Task: estimate the LDA on r²SCAN+rVV10 geometries result for an unsupported (001) nanosheet comprising 6 cationic layers of orthorhombic Pca21-ZrO₂ (c as the polar axis, (1×2) cell, adsorbates: 2 OH⁻ (positive face) and 2 H⁺ (negative face), defects per 53 Å² cell: 1 Ba_Zr and 1 V_O, dopant site: outermost cation layer at the positive polar face) (remark: not checked against measurements; includes a lasting rearrangement of the host).
Answer: ΔE_sol per Ba, B1 BaO → m-ZrO₂ -1.826 eV per Ba

Q: What does r²SCAN+rVV10 give for an isolated slab with 6 metal-atom layers built from bulk P21/c HfO₂ in the (001) orientation (2×1 cell, bare, 1 Ba_Hf + 1 V_O per 53 Å² cell, dopants in the second cation layer) (remark: not checked against measurements)?
A: The ΔE_sol per Ba, B1 BaO → m-HfO₂ is 0.874 eV per Ba and the change in vacuum-level offset upon doping (face nearer the dopants minus far face) is 0.05 eV.

Task: estimate the PBEsol on r²SCAN+rVV10 geometries result for a free-standing (101) film of 6 cation layers cut from anatase (I41/amd) TiO2 (2×1 cell, bare, doped with 1 Ba for Ti and 1 O vacancy per 39 Å² cell, dopants in the second cation layer) (remark: not checked against measurements).
Answer: solution energy (taking up rock-salt BaO and giving off rutile TiO2) 0.246 eV per Ba and change in vacuum-level offset upon doping (face nearer the dopants minus far face) 0.27 eV